Simulation summary

We ran ωB97M-V//r2SCAN+rVV10 on the etch step *HfF4 + HF(g) → *HfF4-F + H (on 1 O) (HF splitting its H-F bond) on fluorinated monoclinic HfO₂(1̄11) surface at a F coverage of 18.3 nm⁻² (at a site where one Hf atom starts bonded to O at 1.96, O at 1.98, O at 2.22, F at 2.01, F at 2.05, F at 2.14, F at 2.34 Å, 1.31 nm² cell) (remark: not checked against measurements; an adsorbed atom ends beneath the surface; other bonds change too; the surface is metastable, as it has a lower form) and found that its net energy change ΔE from infinitely separated reactants to the lowest-energy product structure found for the same dissociation (whether or not bonded as in the equation) is -0.06 eV.